Calculated properties

Formula & Symmetry & Theory & Result & lab value \\
\hline
LaScZn$_{17}$ & R3m & r²SCAN & absolute value of eQV_zz/h at the scandium nucleus 2.83 MHz; highest nuclear quadrupole resonance frequency of scandium 0.606 MHz & - \\
Sr$_{2}$Pt$_{4}$Zn$_{3}$In & P$\bar{4}$m2 & r²SCAN & calculated E$_{g}$^SOC 0.00 eV & - \\
HgZn$_{3}$S$_{4}$ & Pmn2$_{1}$ & r²SCAN & elastic shear modulus 28.8 GPa; Young's modulus of elasticity 76.4 GPa; Poisson's ratio 0.32; density ρ 5.19 g/cm^3; B 72.6 GPa; universal anisotropy 0.23 & - \\
Ba$_{3}$Mg$_{3}$Sn$_{8}$ & Immm & r²SCAN & Fermi-level DOS including spin-orbit effects 0.36 per eV per atom & - \\
ZrNb$_{14}$W & Cmmm & r²SCAN & density of electronic states at ε$_{F}$ 1.36 per eV per atom & - \\
RbCr$_{2}$PaO$_{8}$ & C2/m & r2SCAN shifted to the HSE06 gap & static refractive index n(0) 1.96; ion-clamped dielectric constant 3.82; refractive index at 589 nm 2.16; Δn(λ → ∞) 0.072; refractive-index anisotropy at 589 nm 0.161; lowest photon energy with direct absorption coefficient α$_{dir}$ ≥ 1 μm⁻¹ 2.35 eV & - \\
BaNi$_{6}$P$_{2}$ & P4/mmm & r²SCAN & interband ε$_{2}$ at 0.5 eV 60; interband ε$_{2}$ at 0.75 eV 51; interband ε$_{2}$ at 1 eV 45; interband ε$_{2}$ at 1.25 eV 29; interband ε$_{2}$ at 1.5 eV 19; interband ε$_{2}$ at 2 eV 15 & - \\
Pb$_{2}$MnSnCl$_{8}$ & P2/m & r2SCAN+U+rVV10 & m$_{e}$* (DOS) 2.3 m0; conduction-band effective DOS at 300 K 9e+19 cm^-3; energy separation to the next conduction band of the same spin 0.04 eV; hole effective mass m$_{p}$* 1.7 m0; hole density-of-states effective mass 2.5 m0; effective DOS N$_{v}$ (T = 300 K) 9.7e+19 cm^-3 & - \\
Sc$_{3}$PuS$_{4}$ & R$\bar{3}$m & r²SCAN & interband ε$_{2}$ at 0.5 eV 60; interband ε$_{2}$ at 0.75 eV 46; interband ε$_{2}$ at 1 eV 23; interband ε$_{2}$ at 1.25 eV 13; interband ε$_{2}$ at 1.5 eV 11; interband ε$_{2}$ at 2 eV 5.7 & - \\
PdSbTe & P213 & HSE06 & calculated E$_{g}$^SOC 0.00 eV & PdSbTe (cobaltite type): band gap = 0 eV (a metal, no gap) \\
Y$_{6}$Sb$_{3}$As$_{2}$Te & C2/m & r2SCAN+rVV10 & interband ε$_{2}$ at 0.5 eV 1.0; interband ε$_{2}$ at 0.75 eV 0.38; interband ε$_{2}$ at 1 eV 0.87; interband ε$_{2}$ at 1.25 eV 4.9; interband ε$_{2}$ at 1.5 eV 7.6; interband ε$_{2}$ at 2 eV 10 & - \\
AgGa(SeO$_{4}$)$_{2}$ & P$\bar{3}$ & r2SCAN shifted to the HSE06 gap & static refractive index n(0) 1.82; ion-clamped dielectric constant 3.30; refractive index at 589 nm 1.84; Δn(λ → ∞) 0.001; refractive-index anisotropy at 589 nm 0.000; Abbe number 46 & - \\